Calculated properties

SnGeSi₆ (No. 160), +3.6% biaxial strain in the (0001) plane by r2SCAN meta-GGA -> elastic strain energy 32.42 meV/atom, mean biaxial stress (tension positive) 6.204 GPa
MgZn₃O₄ (magnesium zinc oxide) (No. 38), -1.6% uniaxial strain along [010] by r2SCAN meta-GGA -> elastic strain energy 1.110 meV/atom, uniaxial normal stress (compression negative) -1.875 GPa
ZnHgTe₂ (zinc mercury telluride) (No. 160), +2% biaxial strain in the (0001) plane, other dimensions held by r2SCAN+SOC -> elastic strain energy 7.805 meV/atom, mean biaxial stress (tension positive) 1.872 GPa
tungsten(VI) oxide (No. 63), +2.4% biaxial strain in the (010) plane, other dimensions held by PET-OMAD-S (machine-learned potential) -> elastic strain energy 20.10 meV/atom, mean biaxial stress (tension positive) 9.128 GPa
TaCd₃ intermetallic (No. 221), +1% biaxial strain in the (001) plane by PET-OMat-S (machine-learned potential) -> elastic strain energy 1.502 meV/atom, mean biaxial stress (tension positive) 1.143 GPa
TiVCN (No. 160), -2% uniaxial strain along [1-100] by PET-OMat-S (machine-learned potential) -> elastic strain energy 4.498 meV/atom, uniaxial normal stress (compression negative) -7.781 GPa
InAlPSb (R3m), +2% biaxial strain in the (0001) plane, other dimensions held by CHGNet 0.3.0 (machine-learned potential) (remark: doubtful: it relaxed to a cell whose proportions differ from the given one's by over 8%) -> elastic strain energy 6.205 meV/atom, mean biaxial stress (tension positive) 1.723 GPa
boron nitride, 2D slab, +2% biaxial strain in its plane by PET-OMat-S (machine-learned potential) -> elastic strain energy 22.55 meV/atom, mean normal membrane stress (tension positive) 6.332 N/m
Zr₂P₂ClBr, 2D slab, -2% biaxial strain in its plane by DFT (PBEsol) -> elastic strain energy 0.774 meV/atom, mean normal membrane stress (tension positive) -0.055 N/m
Ga3P2As (Cc), -3% biaxial strain in the (001) plane, other dimensions held by GFN1-xTB (tight binding) -> elastic strain energy 21.82 meV/atom, mean biaxial stress (tension positive) -5.525 GPa
MoSeTe (P-3m1), +1% biaxial strain in the (0001) plane by rev-vdW-DF2 -> elastic strain energy 2.208 meV/atom, mean biaxial stress (tension positive) 1.698 GPa
cubic BZO (No. 221), -0.75% biaxial strain in the (001) plane by CHGNet 0.3.0+D3(BJ) (machine-learned potential) -> elastic strain energy 1.739 meV/atom, mean biaxial stress (tension positive) -2.529 GPa
In₂NP (No. 156), -0.8% uniaxial strain along [1-100] by MACE-MPA-0 (machine-learned potential) -> elastic strain energy 0.364 meV/atom, uniaxial normal stress (compression negative) -0.709 GPa
GeSn₂N₄ (No. 11), +5.4% shear strain between [100] and [010] by MACE-MPA-0 (machine-learned potential) -> elastic strain energy 2.937 meV/atom, shear stress 1.272 GPa
ZnMgGe₂O₆ (No. 146), +0.8% uniaxial strain along [0001] by rigid-ion Morse (force field) -> elastic strain energy 0.567 meV/atom, uniaxial normal stress (compression negative) 2.267 GPa
wurtzite InN (P63mc), +1% biaxial strain in the (11-20) plane by SevenNet-l3i5+D3(BJ) (machine-learned potential) -> elastic strain energy 2.048 meV/atom, mean biaxial stress (tension positive) 2.082 GPa
Ba2BiTaO6 (R-3), +2% biaxial strain in the (0001) plane by DFT (PBEsol) -> elastic strain energy 9.322 meV/atom, mean biaxial stress (tension positive) 4.686 GPa
ScAu₂FeO₄ (scandium gold iron oxide) (No. 12), -1% biaxial strain in the (001) plane by SevenNet-0 (machine-learned potential) -> elastic strain energy 1.741 meV/atom, mean biaxial stress (tension positive) -2.047 GPa
Ba2ZrTiO6 (P4/mmm), +2% uniaxial strain along [110], other dimensions held by DFT-LDA -> elastic strain energy 4.858 meV/atom, uniaxial normal stress (compression negative) 6.156 GPa
trigonal barium disilicide (No. 164), -4.5% biaxial strain in the (0001) plane by PET-MAD-S 1.6 (machine-learned potential) -> elastic strain energy 38.85 meV/atom, mean biaxial stress (tension positive) -6.220 GPa
InGaP₂ (indium gallium phosphide) (No. 156), +0.8% uniaxial strain along [0001] by GFN1-xTB (tight binding) -> elastic strain energy 0.614 meV/atom, uniaxial normal stress (compression negative) 1.015 GPa
TaNb₃P₄ (tantalum niobium phosphide) (No. 5), +1.5% biaxial strain in the (001) plane by PET-OMat-S (machine-learned potential) -> elastic strain energy 8.704 meV/atom, mean biaxial stress (tension positive) 5.711 GPa
ZrTi₇N₈ (zirconium titanium nitride) (No. 10), +3.6% uniaxial strain along [001], other dimensions held by MACE-MPA-0 (machine-learned potential) -> elastic strain energy 15.75 meV/atom, uniaxial normal stress (compression negative) 13.84 GPa
NiCuAl₂ intermetallic (No. 123), +2% uniaxial strain along [001] by PET-OMat-S (machine-learned potential) -> elastic strain energy 0.865 meV/atom, uniaxial normal stress (compression negative) 1.059 GPa
PtNiCu₆ intermetallic (No. 123), +4.5% biaxial strain in the (001) plane by PET-OMat-S (machine-learned potential) -> elastic strain energy 13.43 meV/atom, mean biaxial stress (tension positive) 3.262 GPa
Na₂HgO₂ (sodium mercury oxide) (No. 139), +1.2% shear strain between [100] and [001] by DFT (PBE) -> elastic strain energy 0.096 meV/atom, shear stress 0.159 GPa
SnSi4 (Cm), +1% biaxial strain in the (010) plane by WC -> elastic strain energy 2.411 meV/atom, mean biaxial stress (tension positive) 1.671 GPa
W₂Mo₃N₅ (tungsten molybdenum nitride) (No. 187), +1.6% uniaxial strain along [0001] by MACE-MPA-0 (machine-learned potential) -> elastic strain energy 6.159 meV/atom, uniaxial normal stress (compression negative) 12.45 GPa
Bi₂Sb₂Se₃Te₃ (No. 160), -3% biaxial strain in the (0001) plane, other dimensions held by PBE+D3(BJ) -> elastic strain energy 19.48 meV/atom, mean biaxial stress (tension positive) -3.706 GPa
Li₄NiPdAs₄ (lithium nickel palladium arsenide) (No. 12), -0.5% biaxial strain in the (001) plane by PET-OMAD-S (machine-learned potential) -> elastic strain energy 0.340 meV/atom, mean biaxial stress (tension positive) -0.641 GPa
cadmium(II) iodide, 2D slab, -1% biaxial strain in its plane by r2SCAN meta-GGA -> elastic strain energy 1.645 meV/atom, mean normal membrane stress (tension positive) -0.402 N/m
HfTi₂C₃ (hafnium titanium carbide) (No. 12), +1% uniaxial strain along [100] by DFT (PBE) -> elastic strain energy 1.183 meV/atom, uniaxial normal stress (compression negative) 4.017 GPa